| Crystal | Symmetry | Method | Result |
|---|---|---|---|
| Np$_2$O$_2$Cl$_5$ | C2/m, monoclinic | r2SCAN+U | formation energy -2.37 eV per atom |
| Ti2Rh3Pd3 | Pmmm | r2SCAN | mean Bader basin volume (Ti) 9.2 Å³; mean Bader basin volume (Rh) 16.2 Å³; mean Bader basin volume (Pd) 15.9 Å³ |
| Na2Ba6Si4O15 | P21/c | r2SCAN | elastic constant (C11) 151 GPa; elastic constant (C12) 59.8 GPa; elastic constant (C13) 52.2 GPa; elastic constant (C22) 136 GPa; elastic constant (C23) 47.0 GPa; elastic constant (C33) 141 GPa |
| GaSBr | Pmn2$_1$, orthorhombic | r2SCAN with spin–orbit coupling | r2SCAN gap with the coupling 2.62 eV |
| K$_2$CaCdSb$_2$ | P$\bar{4}$m2, tetragonal | r2SCAN+rVV10 shifted to the HSE06 gap | calculated onset above band gap 0.07 eV; onset of direct absorption at 10 per μm 2.24 eV; direct absorption at 589 nm 7.0 per μm; efficiency of an ideal solar cell 0.5 μm thick by direct absorption 30.2 % |
| AlVO4 | Cmcm | r2SCAN | distance to the next valence band 0.38 eV |
| Ca$_2$(PO$_4$)Br | Pbcm, orthorhombic | r2SCAN with spin–orbit coupling | valence spin splitting 0.00 meV; valence spin splitting coefficient α 0.00 eV Å; conduction spin splitting 0.00 meV; conduction spin splitting coefficient α 0.00 eV Å |
| BaSr$_2$PbBr$_8$ | Pmmm, orthorhombic | r2SCAN shifted to the HSE06 gap with spin–orbit coupling | onset of direct absorption at 1 per μm 3.79 eV; calculated onset above band gap 0.06 eV; onset of direct absorption at 10 per μm 3.93 eV; direct absorption at 589 nm 0.00 per μm; efficiency of an ideal solar cell 0.5 μm thick by direct absorption 0.3 % |